Simulation summary

Calculations on the Xe–Lu pair (neutral atoms, isolated) (lowest-lying electronic state obtained) with scalar-relativistic r2SCAN yield a highest occupied molecular orbital energy at a separation of 0.9 Å of -3.61 eV, a highest occupied molecular orbital energy at a separation of 1 Å of -3.81 eV, a highest occupied molecular orbital energy at a separation of 1.1 Å of -3.97 eV, a highest occupied molecular orbital energy at a separation of 1.2 Å of -3.48 eV, a highest occupied molecular orbital energy at a separation of 1.3 Å of -2.85 eV and a highest occupied molecular orbital energy at a separation of 1.4 Å of -3.45 eV.
Calculations on the Kr–Mo pair (neutral atoms, isolated) (lowest-lying electronic state obtained) with scalar-relativistic r2SCAN yield a highest occupied molecular orbital energy at a separation of 1.3 Å of -4.12 eV, a highest occupied molecular orbital energy at a separation of 1.4 Å of -4.48 eV, a highest occupied molecular orbital energy at a separation of 1.5 Å of -4.23 eV, a highest occupied molecular orbital energy at a separation of 1.6 Å of -3.98 eV, a highest occupied molecular orbital energy at a separation of 1.8 Å of -3.55 eV and a highest occupied molecular orbital energy at a separation of 2 Å of -3.29 eV.
Calculations on the V–Ga pair (neutral atoms, isolated) (lowest-lying electronic state obtained) with scalar-relativistic r2SCAN yield a highest occupied molecular orbital energy at a separation of 2 Å of -3.56 eV and a highest occupied molecular orbital energy at a separation of 2.2 Å of -3.46 eV.
With scalar-relativistic r2SCAN, we obtain for a free neutral Pt atom (lowest spin-unrestricted state found) a highest occupied orbital energy of -5.54 eV.
Calculations on the Ni–Ru pair (neutral atoms, isolated) (lowest-lying electronic state obtained) with scalar-relativistic r2SCAN yield a highest occupied molecular orbital energy at a separation of 1.3 Å of -4.23 eV, a highest occupied molecular orbital energy at a separation of 1.4 Å of -4.18 eV, a highest occupied molecular orbital energy at a separation of 1.5 Å of -3.88 eV, a highest occupied molecular orbital energy at a separation of 1.6 Å of -4.16 eV, a highest occupied molecular orbital energy at a separation of 1.8 Å of -3.90 eV and a highest occupied molecular orbital energy at a separation of 2 Å of -3.85 eV.
With scalar-relativistic r2SCAN, we obtain for the Ti–Co pair (neutral atoms, isolated) (lowest-lying electronic state obtained) a highest occupied molecular orbital energy at a separation of 1.1 Å of -3.20 eV, a highest occupied molecular orbital energy at a separation of 1.2 Å of -3.05 eV, a highest occupied molecular orbital energy at a separation of 1.3 Å of -3.01 eV, a highest occupied molecular orbital energy at a separation of 1.4 Å of -2.99 eV, a highest occupied molecular orbital energy at a separation of 1.5 Å of -2.96 eV and a highest occupied molecular orbital energy at a separation of 1.6 Å of -2.95 eV.
With scalar-relativistic r2SCAN, we obtain for the Ar–Ta pair (neutral atoms, isolated) (lowest-lying electronic state obtained) a highest occupied molecular orbital energy at a separation of 0.3 Å of -4.72 eV, a highest occupied molecular orbital energy at a separation of 0.35 Å of -4.69 eV, a highest occupied molecular orbital energy at a separation of 0.4 Å of -4.19 eV, a highest occupied molecular orbital energy at a separation of 0.45 Å of -3.98 eV, a highest occupied molecular orbital energy at a separation of 0.5 Å of -4.02 eV and a highest occupied molecular orbital energy at a separation of 0.6 Å of -4.54 eV.
Calculations on an isolated pair of neutral Rh and Tl atoms (lowest electronic state found) with scalar-relativistic r2SCAN yield a highest occupied molecular orbital energy at a separation of 0.9 Å of -5.67 eV, a highest occupied molecular orbital energy at a separation of 1 Å of -5.27 eV, a highest occupied molecular orbital energy at a separation of 1.1 Å of -5.36 eV, a highest occupied molecular orbital energy at a separation of 1.2 Å of -4.85 eV, a highest occupied molecular orbital energy at a separation of 1.3 Å of -4.44 eV and a highest occupied molecular orbital energy at a separation of 1.4 Å of -4.21 eV.
Calculations on an isolated pair of neutral As and Pd atoms (lowest electronic state found) with scalar-relativistic r2SCAN yield a highest occupied molecular orbital energy at a separation of 2.2 Å of -5.07 eV.
Calculations on the Be–Rb pair (neutral atoms, isolated) (lowest-lying electronic state obtained) with scalar-relativistic r2SCAN yield a highest occupied molecular orbital energy at a separation of 0.1 Å of -3.65 eV, a highest occupied molecular orbital energy at a separation of 0.125 Å of -3.56 eV, a highest occupied molecular orbital energy at a separation of 0.15 Å of -3.51 eV, a highest occupied molecular orbital energy at a separation of 0.2 Å of -3.52 eV, a highest occupied molecular orbital energy at a separation of 0.25 Å of -3.58 eV and a highest occupied molecular orbital energy at a separation of 0.3 Å of -3.52 eV.
With scalar-relativistic r2SCAN, we obtain for the Os–Pt pair (neutral atoms, isolated) (lowest-lying electronic state obtained) a highest occupied molecular orbital energy at a separation of 1.6 Å of -4.57 eV, a highest occupied molecular orbital energy at a separation of 1.8 Å of -4.56 eV, a highest occupied molecular orbital energy at a separation of 2 Å of -4.47 eV and a highest occupied molecular orbital energy at a separation of 2.2 Å of -4.48 eV.
Calculations on the Co–Kr pair (neutral atoms, isolated) (lowest-lying electronic state obtained) with scalar-relativistic r2SCAN yield a highest occupied molecular orbital energy at a separation of 1.2 Å of -4.82 eV, a highest occupied molecular orbital energy at a separation of 1.3 Å of -5.00 eV, a highest occupied molecular orbital energy at a separation of 1.4 Å of -4.62 eV, a highest occupied molecular orbital energy at a separation of 1.5 Å of -4.32 eV, a highest occupied molecular orbital energy at a separation of 1.6 Å of -4.11 eV and a highest occupied molecular orbital energy at a separation of 1.8 Å of -4.04 eV.